[r2SCAN] amorphous phase of In-Ga-Zn-O with 4:2:3 cation stoichiometry, O atom (bonded to 2 In and 1 Ga; 3.75 Å from the defect) at interstitial H (charge -1; as a hydroxyl; nearest metals Zn at 2.3 Å, Ga at 2.5 Å, Zn at 2.6 Å, In at 2.8 Å and Zn at 2.9 Å) (remark: not checked against measurements; a learned potential made the glass; it may ionize in a larger cell; metals trap two of the electrons, and in HSE06 such forms are almost never as stable as charge +1; includes a lasting rearrangement of the glass; without the cell's charged background, about 0.2 eV higher per unit of positive charge; with the core hole its sign may differ): initial-state O 1s binding-energy shift (relative to its element's mean in the defect-free film) = -0.29 eV, initial-state O 1s binding-energy shift (relative to the same atom without the defect) = 0.08 eV
[r2SCAN] amorphous Ga2O3, O atom (bonded to 3 Ga; 2.16 Å from the defect) at interstitial H (charge +1; as a hydroxyl; nearest metals Ga at 2.3 Å, Ga at 2.6 Å, Ga at 2.7 Å, Ga at 2.8 Å and Ga at 2.9 Å) (remark: not checked against measurements; a learned potential made the glass; includes a lasting rearrangement of the glass; without the cell's charged background, about 0.2 eV higher per unit of positive charge; with the core hole its sign may differ): initial-state O 1s binding-energy shift (relative to its element's mean in the defect-free film) = 0.74 eV, initial-state O 1s binding-energy shift (relative to the same atom without the defect) = 0.31 eV
[r2SCAN] amorphous InGaZnO₄ with a low mass density of 5.24 g cm⁻³, O atom (bonded to 1 In and 3 Zn; 3.08 Å from the defect) at an O vacancy (charge 0; the missing O was bonded to 1 In, 1 Ga and 1 Zn; nearest metals Ga at 1.4 Å, Zn at 1.8 Å, In at 2.2 Å, Zn at 3.0 Å and In at 3.5 Å) (remark: not checked against measurements; a learned potential made the glass; with the core hole its sign may differ): initial-state O 1s binding-energy shift (relative to its element's mean in the defect-free film) = 0.16 eV, initial-state O 1s binding-energy shift (relative to the same atom without the defect) = -0.10 eV
[r2SCAN] amorphous phase of In-Ga-Zn-O with 2:2:1 cation stoichiometry, O atom (bonded to 3 In and 1 Ga; 3.96 Å from the defect) at interstitial H (charge -1; as a hydroxyl; nearest metals Zn at 2.5 Å, In at 2.6 Å, In at 2.6 Å, Zn at 2.9 Å and Ga at 3.0 Å) (remark: not checked against measurements; a learned potential made the glass; metals trap two of the electrons, and in HSE06 such forms are almost never as stable as charge +1; includes a lasting rearrangement of the glass; without the cell's charged background, about 0.2 eV higher per unit of positive charge; with the core hole its sign may differ): initial-state O 1s binding-energy shift (relative to its element's mean in the defect-free film) = 0.10 eV, initial-state O 1s binding-energy shift (relative to the same atom without the defect) = -0.05 eV
[r2SCAN] amorphous Ga-Zn-O with Ga:Zn = 1:5, O atom (bonded to 4 Zn; 3.89 Å from the defect) at an O vacancy holding one H (charge -1; as H on metal; the missing O was bonded to 4 Zn; nearest metals Zn at 1.8 Å, Zn at 1.8 Å, Zn at 2.2 Å, Zn at 2.7 Å and Zn at 3.3 Å) (remark: not checked against measurements; a learned potential made the glass; metals trap two of the electrons, and in HSE06 such forms are almost never as stable as charge +1; without the cell's charged background, about 0.2 eV higher per unit of positive charge; with the core hole its sign may differ): initial-state O 1s binding-energy shift (relative to its element's mean in the defect-free film) = 0.07 eV, initial-state O 1s binding-energy shift (relative to the same atom without the defect) = -0.08 eV
[r2SCAN] amorphous In-Ga-Zn oxide (In:Ga:Zn = 1:2:1), O atom (bonded to 1 In and 3 Ga; 3.61 Å from the defect) at interstitial H (charge +1; as a hydroxyl; nearest metals Ga at 2.5 Å, In at 2.7 Å, Zn at 2.7 Å, In at 2.9 Å and Ga at 2.9 Å) (remark: not checked against measurements; a learned potential made the glass; without the cell's charged background, about 0.2 eV higher per unit of positive charge; with the core hole its sign may differ): initial-state O 1s binding-energy shift (relative to its element's mean in the defect-free film) = -0.17 eV, initial-state O 1s binding-energy shift (relative to the same atom without the defect) = -0.10 eV
[r2SCAN] amorphous In-Ga-O with In:Ga = 3:1, O atom (neighbours Ga at 1.84 Å (which has 4 O), In at 2.08 Å (5 O), In at 2.13 Å (5 O); 2.16 Å from the defect) at an O vacancy (charge +2; the missing O was bonded to 4 In; nearest metals In at 2.3 Å, In at 2.3 Å, In at 2.5 Å, In at 3.0 Å and In at 3.2 Å) (remark: not checked against measurements; a learned potential made the glass; includes a lasting rearrangement of the glass; without the cell's charged background, about 0.2 eV higher per unit of positive charge; with the core hole its sign may differ): initial-state O 1s binding-energy shift (relative to its element's mean in the defect-free film) = 0.71 eV, initial-state O 1s binding-energy shift (relative to the same atom without the defect) = 0.77 eV
[r2SCAN] amorphous phase of In-Ga-Zn-O with 3:1:1 cation stoichiometry, O atom (bonded to 1 In and 2 Ga; 3.60 Å from the defect) at an O vacancy (charge +2; the missing O was bonded to 3 In and 1 Ga; nearest metals Ga at 2.1 Å, In at 2.5 Å, In at 2.5 Å, In at 2.7 Å and In at 3.3 Å) (remark: not checked against measurements; a learned potential made the glass; without the cell's charged background, about 0.2 eV higher per unit of positive charge; with the core hole its sign may differ): initial-state O 1s binding-energy shift (relative to its element's mean in the defect-free film) = 0.17 eV, initial-state O 1s binding-energy shift (relative to the same atom without the defect) = -0.03 eV